Computed values

## baddeleyite-type HfO2, Cu_i
DFT-r2SCAN results
distance from the Cu atom to its nearest neighbour, O (charge +3): 1.83 Å
distance from the Cu atom to its nearest neighbour, O (charge -1): 1.95 Å

## Ru(0001) with one fcc-bound H atom per top-layer Ru atom, surface Ru atom (bonded to 4 H and 9 Ru; 0.1 Å above the adsorbate-free surface's top heavy atom) beside reacted Br2 (split into 2 × Br (on Ru)), adsorbate coverage of 0.99 per nm²
PBEsol ΔSCF on r2SCAN+rVV10 geometries results
remark: other products may be lower
core-level Ru 3d5/2 binding energy (from the Fermi level, calibrated to one measured line): 279.90 eV
core-level Ru 3d5/2 binding-energy shift (relative to the substrate's own line): -0.09 eV

## amorphous SiO2 of ordinary density, built by bond switching, reaction Si-O + H2O → Si-OH + H-O of one molecule with one Si-O bond, at the bond with the lowest transition state found
r2SCAN on r2SCAN+rVV10 geometries results
remark: barely checked against measurements; the glass is a bond-switching model; probably about 0.2 eV too low, to judge by coupled cluster on molecules; the attacked bond doesn't fully break
activation barrier (from the molecule's lowest state beside the bond): 0.89 eV

## ring-C6 adsorbed on Al-terminated Al3Ti(110), ring-C6: a ring of bare carbon atoms
rev-vdW-DF2 results
remark: this method missed its lab check; the surface itself rearranges
formation energy (against CH4(g) and H2(g)): 10.54 eV

## amorphous In-Ga-Zn oxide (In:Ga:Zn = 3:1:2), In atom (neighbours O at 2.08, 2.08, 2.14, 2.18 and 2.30 Å; H at 2.44 Å; nearest metal In at 3.05 Å; 2.44 Å from the defect) at interstitial H (charge 0; as H on metal; nearest metals Zn at 1.9 Å, In at 2.1 Å, In at 2.4 Å, Zn at 2.8 Å and In at 3.3 Å)
LAK on r2SCAN geometries results
remark: a learned potential made the glass; the structure isn't a minimum in HSE06; this form is never the stable one in HSE06
net s spin on the atom (in its PAW sphere): -0.003 electrons
net p spin on the atom (in its PAW sphere): -0.002 electrons
net d spin on the atom (in its PAW sphere): 0.005 electrons

## H in place of one Cu atom 1.0 Å below the Al-terminated θ-CuAl2(001) surface, H sits at the side of the vacancy, whose formation is included
RPBE on rescaled rev-vdW-DF2 geometries results
remark: the same calculation in rev-vdW-DF2 missed its lab check on pure metals
substitution energy (H taken from gaseous ½ H2, Cu returned to solid Cu): 1.14 eV
segregation energy (from the like site 3.5 Å deep, negative if this site is favored): -0.42 eV

## amorphous InGaZnO4 with a low mass density of 5.24 g cm⁻³, Ga atom (bonded to 4 O at 1.83 to 1.88 Å), quenched, defect-free, sample ID 5
r2SCAN with semicore states results
remark: such values missed their lab check; a learned potential made the glass
quadrupole coupling C_Q of ⁷¹Ga: -23.8 MHz

## β-Si3N4 (P63/m), interstitial N, charge -3, atom: Si with 4 N at 1.64 to 1.77 Å, 5.2 Å from the defect
PBEsol ΔSCF on r2SCAN geometries results
remark: such values missed their lab check; the frozen core may make Si's shifts 10 to 20% too large
core-level Si 2p binding-energy shift (relative to the perfect crystal): -1.75 eV

## SiO2 on Si(001), Si dangling bond (backed by three Si, a model of the Pb1 centre) with added O near the interface, 0.7 Å into the Si from interface 2
DFT-HSE06 results
remark: one site in one model; shallow levels aren't counted; a lower structure may be missing; the passivant also bonds to other atoms; the defect moves or rebonds away from this site; a nearby site is lower
stable charge with the Fermi level at the VBM of Si: 1 e
stable charge with the Fermi level at the CBM of Si: 0.00 e

## RuAl(110) surface carrying 23.9 adsorbed hydrogen atoms per nm², with no adsorbates beforehand, reaction 1/2 H2(g) → H(surface), surface unit cell of 1.00 nm²
r2SCAN+rVV10 results
remark: this method missed its lab check; r2SCAN+rVV10's magnetism here may be an artefact
mean reaction energy (from zero up to this coverage): -0.53 eV
mean reaction energy (from 16.0 per nm² up to this coverage): -0.28 eV

## breakup of the free diatomic anion CrBr⁻ into Cr⁻ and a neutral bromine atom
ωB97M-V//ωB97X-D3(BJ) results
remark: not checked against measurements; includes a large, rough spin-orbit shift; a ground state's spin is unsure
dissociation energy at 0 K: 3.86 eV

## layered Ruddlesden-Popper perovskite Sr2TiO4, (001) film clamped to the lattice of SrVO3, space group I4/mmm, the ideal Ruddlesden-Popper cell's axes a ≤ b
DFT-PBEsol results
remark: the same calculation in r2SCAN+rVV10 missed its lab check; r2SCAN+rVV10 missed a lab check of how strain shifts anatase's soft mode
soft-mode frequency along a: 159 cm-1
soft-mode frequency along b: 159 cm-1
soft-mode frequency along c: 210 cm-1
soft-mode share of the ionic permittivity along a: 0.51
soft-mode share of the ionic permittivity along b: 0.51
soft-mode share of the ionic permittivity along c: 0.35